First-principles data

a-In–Ga–Zn–O with cation ratio In:Ga:Zn = 10:1:1, O atom (neighbours Ga at 1.91 Å (which has 5 O), Zn at 2.05 Å (5 O), In at 2.31 Å (6 O), In at 2.57 Å (6 O)), defect-free, quenched sample 7, rearranged to a lower form, 1 eV broadening, energy scale calibrated to ZnO's measured peak | r2SCAN with half a core hole (remark: not checked against measurements; a learned potential made the glass) | σ<sub>peak</sub> (O K-edge absorption, 1st of 4 peaks): 1.40 Mb | O K-edge XAS peak cross-section (peak 2 of 4): 1.01 Mb | absolute height of the 3rd of 4 oxygen K-edge absorption peaks: 0.66 Mb | O K-edge absorption cross section at the 4th of 4 peaks: 0.48 Mb
a-In–Ga–Zn–O with cation ratio In:Ga:Zn = 1:4:1, O atom (neighbours Zn at 1.91 Å (which has 4 O), In at 2.11 Å (5 O), In at 2.19 Å (6 O)), defect-free, quenched sample 4, 1 eV broadening, energy scale calibrated to ZnO's measured peak | r2SCAN with a full core hole (remark: not checked against measurements; a learned potential made the glass) | σ<sub>peak</sub> (O K-edge absorption, 1st of 4 peaks): 1.17 Mb | O K-edge XAS peak cross-section (peak 2 of 4): 0.66 Mb | absolute height of the 3rd of 4 oxygen K-edge absorption peaks: 0.59 Mb | O K-edge absorption cross section at the 4th of 4 peaks: 0.43 Mb
InGaZnO<sub>4</sub> (amorphous, quench rate = 270 K/ps), O atom (of a hydroxyl; neighbours Ga at 1.88 Å (which has 4 O), In at 2.24 Å (6 O), Zn at 2.25 Å (5 O); H at 1.001 Å; 1.0 Å from the defect) at interstitial H (charge +1; as a hydroxyl; nearest metals Ga at 2.3 Å, Ga at 2.7 Å, Zn at 2.7 Å, In at 2.8 Å and Zn at 3.0 Å), 1 eV broadening, energy scale calibrated to ZnO's measured peak | LAK with a full core hole on r2SCAN geometries (remark: not checked against measurements; a learned potential made the glass) | σ<sub>peak</sub> (O K-edge absorption, 1st of 3 peaks): 0.95 Mb | O K-edge XAS peak cross-section (peak 2 of 3): 1.55 Mb | absolute height of the 3rd of 3 oxygen K-edge absorption peaks: 0.80 Mb
amorphous indium zinc oxide with an atomic In:Zn ratio of 1:3, O atom (neighbours Zn at 1.91 Å (which has 4 O), Zn at 1.91 Å (4 O), In at 2.05 Å (6 O)), defect-free, quenched sample 6, 1 eV broadening, energy scale calibrated to ZnO's measured peak | r2SCAN with a full core hole (remark: not checked against measurements; a learned potential made the glass) | σ<sub>peak</sub> (O K-edge absorption, 1st of 2 peaks): 0.64 Mb | O K-edge XAS peak cross-section (peak 2 of 2): 0.87 Mb
amorphous gallium zinc oxide with an atomic Ga:Zn ratio of 2:1, O atom (of a hydroxyl; neighbours Zn at 1.91 Å (which has 4 O), Ga at 2.03 Å (5 O); H at 0.974 Å; 0.97 Å from the defect) at interstitial H (charge +1; as a hydroxyl; nearest metals Zn at 2.4 Å, Zn at 2.5 Å, Ga at 2.6 Å, Zn at 2.7 Å and Ga at 3.0 Å), 1 eV broadening, energy scale calibrated to ZnO's measured peak | r2SCAN with a full core hole (remark: not checked against measurements; a learned potential made the glass; includes a lasting rearrangement of the glass) | σ<sub>peak</sub> (O K-edge absorption, 1st of 2 peaks): 1.17 Mb | O K-edge XAS peak cross-section (peak 2 of 2): 0.44 Mb
amorphous Ga-Zn oxide (Ga:Zn = 5:1), O atom (neighbours Ga at 1.83 Å (which has 4 O), Ga at 1.93 Å (4 O), Ga at 2.13 Å (5 O), Zn at 2.24 Å (4 O)), defect-free, quenched sample 1, 1 eV broadening, energy scale calibrated to ZnO's measured peak | r2SCAN with a full core hole (remark: not checked against measurements; a learned potential made the glass) | σ<sub>peak</sub> (O K-edge absorption, 1st of 3 peaks): 1.51 Mb | O K-edge XAS peak cross-section (peak 2 of 3): 0.65 Mb | absolute height of the 3rd of 3 oxygen K-edge absorption peaks: 0.49 Mb
amorphous In2O3, O atom (neighbours In at 2.14 Å (which has 6 O), In at 2.16 Å (6 O), In at 2.16 Å (6 O), In at 2.20 Å (6 O)), defect-free, quenched sample 5, 1 eV broadening, energy scale calibrated to ZnO's measured peak | LAK with a full core hole on r2SCAN geometries (remark: not checked against measurements; a learned potential made the glass) | σ<sub>peak</sub> (O K-edge absorption, 1st of 2 peaks): 1.38 Mb | O K-edge XAS peak cross-section (peak 2 of 2): 0.87 Mb
amorphous In-Zn oxide (In:Zn = 2:1), O atom (neighbours In at 2.09 Å (which has 5 O), In at 2.15 Å (6 O), In at 2.18 Å (5 O), In at 2.31 Å (6 O); 2.48 Å from the defect) at an O vacancy (charge +2; the missing O was bonded to 4 In; nearest metals In at 2.1 Å, In at 2.3 Å, In at 2.5 Å, In at 2.6 Å and In at 3.3 Å), 1 eV broadening, energy scale calibrated to ZnO's measured peak | r2SCAN with a full core hole (remark: not checked against measurements; a learned potential made the glass) | σ<sub>peak</sub> (O K-edge absorption, 1st of 3 peaks): 0.94 Mb | O K-edge XAS peak cross-section (peak 2 of 3): 0.64 Mb | absolute height of the 3rd of 3 oxygen K-edge absorption peaks: 0.84 Mb